Calculated properties

1. hexagonal Zr5Bi3As [#193]: DFT-LDA mean density of states in a window of roughly ±0.4 eV centred on E_F 0.617 states/eV per atom